First-principles data

gaseous TeO2, name: tellurium dioxide by PBE0-D3(BJ)//ωB97X-D3(BJ) (remark: this method's mean absolute error is over its lab check's limit) -> EA_ad 2.32 eV
gaseous SiF(NH2), name: amidofluorosilicon by r2SCAN-D4//ωB97X-D3(BJ) (remark: not checked against measurements; the ion is at best metastable) -> EA_ad -0.14 eV, anion VDE 0.69 eV